Simulation summary

ScAlN2 (R-3m) by r²SCAN → lowest zone-center optical phonon frequency (negative if imaginary) 223.6 cm⁻¹, orientation-averaged phonon thermal conductivity at room temperature 27.29 W/(m K), basal-plane (⊥ c) lattice thermal conductivity at room temperature 26.84 W/(m K), κ_L along the c axis at room temperature 28.18 W/(m K), isotropic average of the lattice thermal conductivity tensor at room temperature in the absence of isotopic disorder 27.29 W/(m K)